{"compound": "V2CuGa", "space_group": "P2_1/m, No. 11", "method": "r²SCAN", "electronic density of states near the Fermi level (within about 0.2 eV) [states/eV per atom]": 0.549}
{"compound": "Co2AuCuSn4", "space_group": "P-3m1", "method": "optB88-vdW", "electronic density of states near the Fermi level (within about 0.2 eV) [states/eV per atom]": 0.612}
{"compound": "HfAgZn", "space_group": "P-6m2", "system": "(11-20) surface, 9.0 Å film", "method": "HSE06", "electronic density of states near the Fermi level (within about 0.2 eV) [states/eV per atom]": 0.744}
{"compound": "Hf2Co2Zn", "system": "(010) thin film, ≈10-Å-thick layer, indices in the ordered crystal's lattice basis", "method": "PBEsol", "electronic density of states near the Fermi level (within about 0.2 eV) [states/eV per atom]": 0.822}
{"compound": "Zr2RuGa3", "space_group": "P63/mmc", "system": "(10-10) surface, 4.5 Å film", "method": "vdW-DF3-opt2", "electronic density of states near the Fermi level (within about 0.2 eV) [states/eV per atom]": 1.029}
{"compound": "AgSnBi", "space_group": "I4mm", "method": "HISS", "electronic density of states near the Fermi level (within about 0.2 eV) [states/eV per atom]": 0.321, "average Fermi velocity [10⁵ m/s]": 11.59}
{"compound": "TaMo", "space_group": "P4/nmm, No. 129", "system": "(100) surface plane, t_film = 4.8 Å", "method": "PBEsol", "remark": "doubtful", "electronic density of states near the Fermi level (within about 0.2 eV) [states/eV per atom]": 1.198}
{"compound": "Ti4RuFe3", "space_group": "P4/mmm", "system": "(110) surface, 8.4 Å film", "method": "r²SCAN+rVV10", "electronic density of states near the Fermi level (within about 0.2 eV) [states/eV per atom]": 0.761}
{"compound": "Ni2AgIn2", "space_group": "P-3m1", "system": "(0001) surface, 10.4 Å film", "method": "r²SCAN+rVV10", "electronic density of states near the Fermi level (within about 0.2 eV) [states/eV per atom]": 0.576}
{"compound": "U2Co2Sn", "space_group": "P4/mbm, No. 127", "system": "(100) surface plane, t_film = 7.2 Å", "method": "PBEsol+SOC", "electronic density of states near the Fermi level (within about 0.2 eV) [states/eV per atom]": 2.006, "maximum atom-resolved spin moment [μ_B]": 1.930, "maximum magnitude of the site-projected orbital moment [μ_B]": 2.148}
{"compound": "NbFeIrAl", "space_group": "F-43m, No. 216", "system": "(110) surface plane, t_film = 4.3 Å", "method": "optPBE-vdW", "electronic density of states near the Fermi level (within about 0.2 eV) [states/eV per atom]": 1.041, "spin polarization ratio near the Fermi energy [%]": -12.45, "maximum atom-resolved spin moment [μ_B]": 1.718}
{"compound": "Y2PdGe", "space_group": "P2_1/m, No. 11", "system": "(100) surface plane, t_film = 10.8 Å", "method": "optB88-vdW", "electronic density of states near the Fermi level (within about 0.2 eV) [states/eV per atom]": 0.386}
{"compound": "La2CoCuO6", "space_group": "R-3, No. 148", "system": "(11-20) surface plane, t_film = 5.5 Å", "method": "r²SCAN", "electronic density of states near the Fermi level (within about 0.2 eV) [states/eV per atom]": 0.163, "spin polarization ratio near the Fermi energy [%]": -47.61, "maximum atom-resolved spin moment [μ_B]": 2.043}
{"compound": "Cu2Al", "space_group": "I4_1/amd, No. 141", "system": "(001) surface plane, t_film = 11.1 Å", "method": "r²SCAN+D3(BJ)-ATM", "electronic density of states near the Fermi level (within about 0.2 eV) [states/eV per atom]": 0.258}
{"compound": "Ag2Cu", "space_group": "P4/nmm, No. 129", "system": "(001) surface plane, t_film = 11.1 Å", "method": "LDA", "electronic density of states near the Fermi level (within about 0.2 eV) [states/eV per atom]": 0.285}
{"compound": "BaLa2Se3", "space_group": "P-3m1, No. 164", "system": "(10-10) surface plane, t_film = 15.0 Å", "method": "HSE12", "electronic density of states near the Fermi level (within about 0.2 eV) [states/eV per atom]": 0.396}
{"compound": "Pt2Pd2Sn", "space_group": "C2/m, No. 12", "system": "(001) surface plane, t_film = 13.3 Å", "method": "r²SCAN", "electronic density of states near the Fermi level (within about 0.2 eV) [states/eV per atom]": 0.674}
{"compound": "Ru5Ni3", "space_group": "P3m1, No. 156", "method": "PBEsol", "electronic density of states near the Fermi level (within about 0.2 eV) [states/eV per atom]": 1.216, "shear modulus (VRH average) [GPa]": 133.1, "isotropic Young's modulus in the Voigt–Reuss–Hill (VRH) scheme [GPa]": 346.2, "elastic stiffness c11 [GPa]": 498.0, "elastic stiffness c12 [GPa]": 204.5, "elastic stiffness c13 [GPa]": 174.4}
{"compound": "Ni2Si", "space_group": "Fm-3m", "method": "r²SCAN+rVV10", "electronic density of states near the Fermi level (within about 0.2 eV) [states/eV per atom]": 0.670, "average Fermi velocity [10⁵ m/s]": 4.415}
{"compound": "BaScAu", "space_group": "P4/nmm, No. 129", "method": "BEEF-vdW", "electronic density of states near the Fermi level (within about 0.2 eV) [states/eV per atom]": 1.494}
{"compound": "ordered Zr0.2Ti0.8Fe", "space_group": "P4/mmm, No. 123", "system": "(110) surface plane, t_film = 8.4 Å", "method": "HSE06", "electronic density of states near the Fermi level (within about 0.2 eV) [states/eV per atom]": 0.557}
{"compound": "ZrAgAl", "system": "(100) film, about 11 Å thick", "method": "HISS", "electronic density of states near the Fermi level (within about 0.2 eV) [states/eV per atom]": 0.532}
{"compound": "NbWMo4", "space_group": "Cmm2", "system": "(010) surface, 6.7 Å film", "method": "HSE06", "electronic density of states near the Fermi level (within about 0.2 eV) [states/eV per atom]": 0.662}
{"compound": "Zr2FeSi2", "space_group": "C2/m, No. 12", "system": "(010) surface plane, t_film = 7.7 Å", "method": "HSE06", "electronic density of states near the Fermi level (within about 0.2 eV) [states/eV per atom]": 0.394, "spin polarization ratio near the Fermi energy [%]": 2.87, "maximum atom-resolved spin moment [μ_B]": 2.940}
{"compound": "Zr3Nb2N5", "space_group": "C2/m, No. 12", "method": "vdW-DF-C09", "electronic density of states near the Fermi level (within about 0.2 eV) [states/eV per atom]": 0.320}
{"compound": "TaMoO4", "space_group": "Cmmm, No. 65", "system": "(100) surface plane, t_film = 10.4 Å", "method": "PBEsol", "electronic density of states near the Fermi level (within about 0.2 eV) [states/eV per atom]": 0.454}
{"compound": "Pt2B", "system": "(010) film, about 8 Å thick, with Au for the outermost Pt", "method": "TM", "electronic density of states near the Fermi level (within about 0.2 eV) [states/eV per atom]": 0.331}
{"compound": "Bi3Te2Se2", "space_group": "C2/m, No. 12", "system": "(110) surface plane, t_film = 12.5 Å", "method": "r²SCAN+SOC", "electronic density of states near the Fermi level (within about 0.2 eV) [states/eV per atom]": 0.368}
{"compound": "Cu8Al", "space_group": "I4/mmm, No. 139", "system": "(110) surface plane, t_film = 10.8 Å", "method": "r²SCAN+D3(BJ)-ATM", "remark": "doubtful", "electronic density of states near the Fermi level (within about 0.2 eV) [states/eV per atom]": 0.379}
{"compound": "Ba4Ag2O", "space_group": "P2_1/m, No. 11", "system": "(010) surface plane, t_film = 11.7 Å", "method": "r²SCAN+rVV10", "electronic density of states near the Fermi level (within about 0.2 eV) [states/eV per atom]": 0.708}
{"compound": "Au5Cu2", "space_group": "C2/c, No. 15", "system": "(110) surface plane, t_film = 8.9 Å", "method": "r²SCAN+SOC", "remark": "doubtful", "electronic density of states near the Fermi level (within about 0.2 eV) [states/eV per atom]": 0.267}
{"compound": "FeCo4", "space_group": "I4/m, No. 87", "method": "PBEsol", "electronic density of states near the Fermi level (within about 0.2 eV) [states/eV per atom]": 1.032, "spin polarization ratio near the Fermi energy [%]": -72.75, "maximum atom-resolved spin moment [μ_B]": 2.661}